Compound  Symmetry  Case  Functional  Formation energy [eV/atom]
beta-mercury peroxide  -  -  r2SCAN+D4  0.00
KSrBi2O6  I-42m  -  GGA-PBEsol  -1.55
cubic cesium germanium bromide  Pm-3m  -  r2SCAN+rVV10  -1.23
potassium barium bismuth hydride K3Ba2Bi2H  I-4m2  -  r²SCAN  -0.66
NbSe3  P21/m  -  optB86b-vdW  -0.68
zirconium beryllium germanide ZrBe2Ge2  P-3m1  -  r²SCAN  -0.28
Sb5 Te4  C2/m  -  r²SCAN  -0.08
GeH (germanium monohydride)  P63mc  -  HSE  0.09
PbHgI4  C2/m  -  rev-vdW-DF2  -0.41
K2AuSb  R3m  -  r2SCAN+rVV10  -0.47
Br1 I1 Pt2 Te1  Imm2  -  r2SCAN+D4  -0.28
Ti3VC4  Pm-3m  -  r²SCAN  -0.86
mercury gallium fluoride HgGaF4  P-1  -  r²SCAN  -2.37
Br6 O1 S1 W1  C2  -  r2SCAN+rVV10  -0.63
SrIrN  P42/mmc  -  r2SCAN+D3  -0.74
LiReIr4Zn2 intermetallic  P-6m2  nonmagnetic calculation  r²SCAN  -0.21
MgAu3  P63/mmc  -  r²SCAN  -0.40
PtAuAl4  R-3m  -  r²SCAN  -0.73
molybdenum rhenium beryllium silicide Mo3Re3BeSi2  P-62m  -  r²SCAN  -0.24
BiB2O4F  Cm  -  HSE  -2.23
As1 S1 Sb2 Th2  Pmma  -  r2SCAN+rVV10  -1.41
KAlF4 (potassium tetrafluoroaluminate)  Amm2  -  r²SCAN  -3.64
Hg2UO4  P2/m  -  r2SCAN+D4  -2.00
NaHoGa4 intermetallic  P-6m2  -  r²SCAN  -0.49
silver scandium selenide AgScSe2  R3m  -  r²SCAN  -1.27
potassium sodium nickel nitride KNa2Ni2N2  Cmmm  -  r2SCAN+rVV10  -0.16
Nb8C7  Fm-3m  -  r²SCAN  -0.64
Y2PCl2  R-3m  -  r2SCAN+rVV10  -2.30
lithium aluminum germanide LiAlGe  P4/nmm  -  r²SCAN  -0.27
platinum thallium phosphide Pt3TlP  P4mm  -  GGA-PBEsol  -0.36
tetragonal zirconium oxysulfide  P4/nmm  -  r²SCAN  -2.77
RbCuMgSe2  I-4m2  -  HSE  -1.11